Calculated properties

formula	space group	case	theory	remark	result
anatase TiO2	I41/amd	N on O's site next to interstitial H, charge 0, Cs symmetry, local vibrational mode: the 2nd highest of 2, a bend or wag of H across its bond to N	r2SCAN meta-GGA	may lie within the host's longitudinal optical band	KE(defect H)/KE(mode) 0.81; KE(defect N)/KE(mode) 0.09; tilt of the defect H atom's oscillation direction away from the c-axis 90 °
α-Al2O3	R-3c	Cl on O's site next to interstitial H, charge +2, C1 symmetry, local vibrational mode: the highest of 3, mainly a stretch of O-H	r2SCAN meta-GGA	-	KE(defect H)/KE(mode) 0.94; fraction of the mode's kinetic energy on one O atom 0.99 Å from the defect H atom 0.06; tilt of the defect H atom's oscillation direction away from the c-axis 39 °
α-quartz SiO2	P3221	complex of a hydrogen interstitial defect and silicon-site tin (H_i–Sn_Si), charge -1, C1 symmetry, local vibrational mode: the 2nd highest of 2, a bend or wag of H across its bond to O, in a phonon gap	r2SCAN meta-GGA	less sure, as it changed much in a smaller cell	KE(defect H)/KE(mode) 0.43; fraction of the mode's kinetic energy on one O atom 0.99 Å from the defect H atom 0.26; mode KE fraction on one nearby Si 0.11; mode KE fraction on one nearby O 0.06; tilt of the defect H atom's oscillation direction away from the c-axis 89 °
monoclinic HfO2	P21/c	complex of a native oxygen interstitial and a hydrogen interstitial defect (O_i–H_i), charge -1, C1 symmetry, local vibrational mode: the highest of 3, mainly a stretch of O-H	r2SCAN meta-GGA	-	KE(defect H)/KE(mode) 0.94; KE(defect O)/KE(mode) 0.06
InGaZnO4	P2/m	complex of a native oxygen interstitial and gallium-site silicon (O_i–Si_Ga), Ga and Zn ordered in rows, charge -1, C1 symmetry, local vibrational mode: the highest of 4	r2SCAN meta-GGA	-	KE(defect O)/KE(mode) 0.57; fraction of the mode's kinetic energy on one O atom 1.66 Å from the defect Si atom 0.22; KE(defect Si)/KE(mode) 0.08; fraction of the mode's kinetic energy on one O atom 1.70 Å from the defect Si atom 0.05; mode KE fraction on one nearby O 0.03
4H-SiC	-	complex of a native carbon interstitial and silicon-site phosphorus (C_i–P_Si), 4H polytype, charge +1, Cs symmetry, local vibrational mode: the highest of 4, mainly a stretch of C-C	r2SCAN meta-GGA	the ground state's spin is unsure	fraction of the mode's kinetic energy on one C atom 1.36 Å from the defect C atom 0.53; KE(defect C)/KE(mode) 0.46; tilt of the defect C atom's oscillation direction away from the c-axis 51 °
wurtzite GaN	P63mc	Si on Ga's site next to interstitial H, charge 0, Cs symmetry, local vibrational mode: the 11th highest of 11, in a phonon gap	r2SCAN meta-GGA	-	fraction of the mode's kinetic energy on one N atom 1.94 Å from the defect Si atom 0.02; tilt of the defect Si atom's oscillation direction away from the c-axis 49 °
2H-MoS2	P63/mmc	P on S's site next to interstitial H, 2H polytype, at the measured lattice, charge 0, C3v symmetry, local vibrational mode: the 2nd highest of 2, a bend or wag of H across its bond to P, 2-fold degenerate	r2SCAN meta-GGA	-	KE(defect H)/KE(mode) 0.91; KE(defect P)/KE(mode) 0.08
Si-I	-	complex of a hydrogen interstitial defect and a carbon interstitial defect (H_i–C_i), charge -1, C1 symmetry, local vibrational mode: the highest of 6, mainly a stretch of C-H	r2SCAN meta-GGA	-	KE(defect H)/KE(mode) 0.93; KE(defect C)/KE(mode) 0.07; angular deviation from ⟨110⟩ of the motion of the hydrogen atom in the defect 3 °
beta-Si3N4	P63/m	native nitrogen interstitial (N_i), charge -1, C1 symmetry, local vibrational mode: the 2nd highest of 2 found about its light atoms, mostly of atoms other than the defect's N, in a phonon gap	r2SCAN meta-GGA	the structure may be metastable in r2SCAN; the defect has a further local mode, which wasn't calculated; may lie within the host's longitudinal optical band	squared amplitude of the normalized mass-weighted eigenvector on a Si atom 1.83 Å from the defect N 0.32; modal KE fraction (N neighbor, 1.54 Å from defect N) 0.22; mode KE fraction on one nearby Si 0.05; KE(defect N)/KE(mode) 0.04
monoclinic ZrO2	P21/c	vacancy of O next to interstitial H, charge +1, at a 3-fold site of O, C1 symmetry, local vibrational mode: the 2nd highest of 2	r2SCAN meta-GGA	the H fills the vacancy	KE(defect H)/KE(mode) 0.95
wurtzite ZnO	-	complex of a hydrogen interstitial defect and zinc-site tin (H_i–Sn_Zn), charge +1, Cs symmetry, local vibrational mode: the 4th highest of 4, mostly of atoms other than the defect's H, in a phonon gap	r2SCAN meta-GGA	-	fraction of the mode's kinetic energy on one O atom 0.97 Å from the defect H atom 0.63; squared amplitude of the normalized mass-weighted eigenvector on a nearby Zn atom (larger value of 2 such atoms) 0.07; mode kinetic energy fraction on the smaller contributor of 2 nearby Zn atoms 0.06; KE(defect H)/KE(mode) 0.04; mode KE fraction on one nearby Sn 0.03; mode KE fraction on one nearby O 0.02
ordered Hf0.5Zr0.5O2	Pc	oxygen-site nitrogen (NO), polar orthorhombic phase, Hf and Zr in alternate (001) planes, charge +1, at a 3-fold site of O, C1 symmetry, local vibrational mode: the only one	r2SCAN meta-GGA	may lie within the host's longitudinal optical band	KE(defect N)/KE(mode) 0.44; fraction of the mode's kinetic energy on one O atom 1.54 Å from the defect N atom 0.30